HISS+SOC gives the Ge1 O6 Pb1 Te1(11-20) surface (space group P312, trigonal) (thickness t = 7.7 Å) an IP of 8.6 eV.
TASK predicts that the Li1 Na1 Te1(001) surface (space group Pnma, orthorhombic) (thickness t = 8.3 Å) has an IP of 4.0 eV.
optB86b-vdW predicts that the Ag1 Br1 O2 Sr2(11-20) surface (space group R-3m, rhombohedral) (thickness t = 8.0 Å) has an IP of 4.2 eV.
HSE06+D3 predicts that a sheet of I1 Si2 Te2 (space group P-1, triclinic) (1 layer thick) has an IP of 5.4 eV.
r²SCAN predicts that the orthorhombic perovskite ZnGeO₃(100) surface (thickness t = 10.1 Å) has an IP of 6.9 eV.
rVV10 gives a sheet of PtSSe (space group R-3m) (4 layers) an IP of 5.7 eV.
LDA gives the N3 W1 Y1(100) surface (space group Ama2, orthorhombic) (thickness t = 7.5 Å) an IP of 4.6 eV.
GGA-PBEsol gives a sheet of Hf1 S2 an IP of 6.3 eV.
HISS predicts that the Gd1 O2(010) surface (space group C2/m, monoclinic) (thickness t = 5.8 Å) has an IP of 5.3 eV.
HSE gives the Cl6 Fe1 Fr2 Na1(110) surface (space group Fm-3m, cubic) (thickness t = 14.6 Å) an IP of 7.5 eV.
HSE gives a neutral missing Sn atom (VSn) in a sheet of S6 Sn1 Ti1 Zr1 (36-atom supercell) an IP of 7.0 eV.
r²SCAN gives the Bi2 Co2 Sc1 Ta1(110) surface (space group Pmn2₁, orthorhombic) (thickness t = 7.7 Å) an IP of 3.8 eV.
r²SCAN gives the (10-10) surface of MgCd3Zn2S6 (space group P31m) (12.0 Å film) an IP of 6.4 eV.
rev-vdW-DF2 predicts that a sheet of Br2 Cl1 Cr1 (space group C2/m, monoclinic) (1 layer thick) has an IP of 6.5 eV.
LDA predicts that the (100) surface of Zn2GaNO2 (space group Cmc21) (14.4 Å film) has an IP of 5.9 eV.
GGA-PBEsol gives the Ba1 La1 N1 O1(11-20) surface (space group R3m, rhombohedral) (thickness t = 9.4 Å) an IP of 2.2 eV.